First-principles data

DFT-LDA gives an isolated sheet of ordered PtSe0.75S0.75Te0.5 (remark: doubtful: it includes the strain energy of another functional's geometry) an enthalpy of mixing from the two-dimensional end members Pt2Se3Te and Pt2S3Te of the same structure type of 2.357 meV/atom.